At the DFT-PBEsol level, Ru self-diffusion along the Σ7 (21-30)[0001] symmetric tilt grain boundary in hcp Ru (remark: the same calculation in r2SCAN missed its lab check) shows a formation energy of a Ru vacancy, E_f^vac of 1.31 eV and an energy of formation of a Ru self-interstitial of 1.46 eV.